We ran DFT-HSE06 on a randomly mixed alloy of (Al<sub>0.875</sub>As<sub>0.125</sub>)<sub>2</sub>O<sub>3</sub> (space group R-3c) and found that its calculated energy gap including spin-orbit interaction is 4.12 eV.